First-principles data

- Fe-Co-Ga compound FeCoGa (space group I4mm, #107), (100) facet, 7.1 Å film: HSE12s electronic density of states near the Fermi level (within about 0.2 eV) 0.218 states/eV per atom, spin polarization P close to the Fermi level 47.97 %, maximum local spin moment 3.397 Bohr magnetons